Calculated properties

At the rSCAN level, a (11-20)-oriented Cl6KLiPd surface (P312) (thickness t = 6.3 Å) (remark: doubtful: it includes the strain energy of another functional's geometry) shows a surface energy of 0.21 J/m².

At the r²SCAN+SOC level, the (11-20) surface of TiPd4Al3 (R-3m) (4.3 Å film) (remark: doubtful: it includes the strain energy of another functional's geometry) shows a surface energy of 1.46 J/m².

At the r²SCAN level, a (10-10)-oriented AuSbYb surface (P6_3mc) (thickness t = 4.0 Å) shows a surface energy of 0.82 J/m².

According to AM05, a (100)-oriented Ba4Ca5Sr4 surface (I4/m) (thickness t = 7.4 Å) (remark: doubtful: it includes the strain energy of another functional's geometry) has a surface energy of 0.57 J/m².

At the GGA-PBEsol level, a (110)-oriented Al2IrRu3Ta2 surface (P4mm) (thickness t = 4.3 Å) shows a surface energy of 2.40 J/m².

According to r²SCAN, a (001)-oriented AsCrSe surface (P2_13) (thickness t = 6.0 Å) has a surface energy of 0.72 J/m².

At the r²SCAN level, a (100)-oriented BeCa2N2 surface (I4/mmm) (thickness t = 3.5 Å) shows a surface energy of 1.11 J/m².

At the r²SCAN+SOC level, a (101)-oriented Ga3Nb5 surface (I4/mcm) (thickness t = 6.8 Å) (remark: doubtful: it includes the strain energy of another functional's geometry) shows a surface energy of 2.26 J/m².

According to SevenNet-l3i5 (machine-learned potential), the (100) surface of ScHfTi2Sb2 (I4mm) (7.9 Å film) has a surface energy of 1.19 J/m².

According to HSE, a (10-11)-oriented FeMn3 surface (P6_3/mmc) (thickness t = 11.5 Å) (remark: doubtful: it includes the strain energy of another functional's geometry) has a surface energy of 3.27 J/m².

According to EAM (force field), a (010)-oriented Co6CuNi3 surface (Amm2) (thickness t = 12.3 Å) has a surface energy of 2.19 J/m².

According to r²SCAN, the (010) surface of SrCuBiS3 (P21/m) (5.9 Å film) has a surface energy of 0.69 J/m².

According to MACE-MPA-0 (machine-learned potential), a (10-10)-oriented Hf2InNi4Zn surface (P-3m1) (thickness t = 10.8 Å) has a surface energy of 2.05 J/m².

According to PET-OMat-S (machine-learned potential), a (10-10)-oriented MgPtSn surface (P-62m) (thickness t = 10.7 Å) has a surface energy of 1.00 J/m².

At the vdW-DF level, a (101)-oriented ThCr2Si2-type As2BaRu2 surface (I4/mmm) (thickness t = 3.9 Å) (remark: doubtful: it includes the strain energy of another functional's geometry) shows a surface energy of 1.15 J/m².

According to LDA, a (001)-oriented orthorhombic ClO4Tl surface (thickness t = 11.2 Å) (remark: doubtful: it includes the strain energy of another functional's geometry) has a surface energy of 0.14 J/m².